DFT results

Compound, Space group, System, Method, Remark, Result
bare Co(0001), -, "Cl atom (in BCl2; bonded to B, and to Co of the surface; one of 2 alike) of the adsorbed product of the step BCl3 → BCl2* + Cl*, coverage 1.19 per nm²", r²SCAN on r²SCAN+rVV10 geometries, the product may have lower forms, "Bader charge on Cl in the ground state -0.66 e; Bader atomic charge q(Cl) in the core-hole final state, hole charge counted -0.07 e; core-hole-induced increase in the adsorbate's Bader electron count (overestimates CT) 0.66"
adsorbate-free Rh(111), -, "Cl atom (in Cl3Si; bonded to Si) of the adsorbed product of the step SiCl4 → SiCl3* + Cl*, coverage 1.01 per nm²", r²SCAN on r²SCAN+rVV10 geometries, the product may have lower forms, "Bader charge on Cl in the ground state -0.73 e; Bader atomic charge q(Cl) in the core-hole final state, hole charge counted -0.04 e; core-hole-induced increase in the adsorbate's Bader electron count (overestimates CT) 0.78"
"Si(100)-(2×1), with one Cl on each dimer atom", -, "surface Cl atom (bonded to Zn of the adsorbate; 2.7 Å above the adsorbate-free surface's top heavy atom) beside reacted ZnMe2 (split into CH3ClZn (with Cl from the slab, with no bond to the surface) and CH3 (on Si)), coverage 0.85 per nm²", r²SCAN on r²SCAN+rVV10 geometries, other products may be lower, "Bader charge on Cl in the ground state -0.59 e; Bader atomic charge q(Cl) in the core-hole final state, hole charge counted 0.12 e"
AlN(0001) slab with three F adatoms per four first-layer Al atoms, -, "Cl atom (bonded to Ti, and to Al of the surface; one of 2 alike) of intact adsorbed TiCl4, coverage 1.00 per nm²", r²SCAN on r²SCAN+rVV10 geometries, the slab has an unscreened polarization field; a bond of the surface opens, "Bader charge on Cl in the ground state -0.69 e; Bader atomic charge q(Cl) in the core-hole final state, hole charge counted 0.01 e; core-hole-induced increase in the adsorbate's Bader electron count (overestimates CT) 0.15"
α-cristobalite SiO2(101) with 2.4 OSiMe3 and 2.4 OH per nm², -, "Cl atom (bonded to In; one of 3 alike) of intact adsorbed InCl3, coverage 0.61 per nm²", r²SCAN on r²SCAN+rVV10 geometries, one of several forms of this termination, "Bader charge on Cl in the ground state -0.57 e; Bader atomic charge q(Cl) in the core-hole final state, hole charge counted 0.12 e; core-hole-induced increase in the adsorbate's Bader electron count (overestimates CT) 0.12; highest minus lowest initial-state Cl 2p3/2 core-level shift (CLS) among like atoms 0.34 eV"
amorphous Ta2O5 with 4.7 OH groups/nm², -, "Cl atom (no bond to the surface; accepting 3 H bonds from O) of reacted SiCl4 (split into Cl3Si (on O) and Cl (with no bond to the surface)), coverage 0.79 per nm²", r²SCAN on r²SCAN+rVV10 geometries, "one small patch, and a learned potential made the glass; the surface is metastable, as it has a lower form; other products may be lower", "Bader charge on Cl in the ground state -0.72 e; Bader atomic charge q(Cl) in the core-hole final state, hole charge counted 0.05 e; core-hole-induced increase in the adsorbate's Bader electron count (overestimates CT) 0.21"
bare (010) face of beta-Ga2O3, -, "Cl atom (bonded to 2 Ga of the surface) of the adsorbed product of the step TiCl4 → TiCl3* + Cl*, coverage 0.73 per nm²", r²SCAN on r²SCAN+rVV10 geometries, "the surface is metastable, as it has a lower form; the product may have lower forms", "Bader charge on Cl in the ground state -0.55 e; Bader atomic charge q(Cl) in the core-hole final state, hole charge counted 0.09 e; core-hole-induced increase in the adsorbate's Bader electron count (overestimates CT) 0.31"
TaB2, P6/mmm, "Cl migration by the interstitial mechanism, at the highest saddle for diffusion in three dimensions, Cl next to 2 B, host B displaced off the lattice sites", r2SCAN, "the real crystal is probably full of vacancies, unlike this ideal one", net Bader charge of chlorine -1.29 e; Bader atomic volume of chlorine 12.8 Å³
"Ru(0001), with a quarter layer of O in hcp hollows (2×2)", -, "Cl atom (bonded to Si; one of 2 alike) of intact adsorbed SiMeCl3, coverage 0.99 per nm²", r²SCAN on r²SCAN+rVV10 geometries, "at best metastable, as a reacted form is lower", Bader charge on Cl in the ground state -0.74 e; highest minus lowest initial-state Cl 2p3/2 core-level shift (CLS) among like atoms 0.07 eV